{"compound": "monoclinic hafnia", "system": "W_Hf–La_Hf pair, charge -1, spin 1, about C1 symmetry, nucleus: Hf with 7 O at 2.04 to 2.24 Å, 3.38 Å from the atom with the most spin", "method": "PBEsol on HSE06 geometries", "remark": "hardly checked against measurements for such a metal; the isotropic part lacks core polarization", "isotropic ¹⁷⁷Hf hyperfine coupling a [MHz]": 10.2, "axial ¹⁷⁷Hf hyperfine coupling b (A∥ = a + 2b) [MHz]": 0.30}
{"compound": "HfZrO4", "space_group": "Pc", "system": "Al on Zr's site next to Y on Zr's site, polar orthorhombic phase, Hf and Zr in alternate (001) planes, charge -1, spin 1/2, about C1 symmetry, nucleus: Hf with 7 O at 2.06 to 2.32 Å, 3.58 Å from the atom with the most spin", "method": "r2SCAN on HSE06 geometries", "remark": "this charge is never the stable one; the isotropic part lacks core polarization", "isotropic ¹⁷⁷Hf hyperfine coupling a [MHz]": -5.62, "axial ¹⁷⁷Hf hyperfine coupling b (A∥ = a + 2b) [MHz]": 0.32}